compound	symmetry	functional	result
BaNi2Cd intermetallic	No. 166	PBEsol	elastic stiffness constant C13 21.55 GPa; elastic stiffness constant C33 83.17 GPa; elastic stiffness constant C44 12.39 GPa; Poisson's ratio (Voigt–Reuss–Hill average) 0.333; longitudinal acoustic velocity (polycrystalline average) 3.638 km s⁻¹; polycrystalline transverse sound velocity 1.821 km s⁻¹
manganese disilicide	No. 181	optPBE-vdW	elastic stiffness constant C13 125.0 GPa; elastic stiffness constant C33 300.6 GPa; elastic stiffness constant C44 74.89 GPa; maximum atom-resolved spin moment 1.082 Bohr magnetons; Poisson's ratio (Voigt–Reuss–Hill average) 0.274; longitudinal acoustic velocity (polycrystalline average) 7.689 km s⁻¹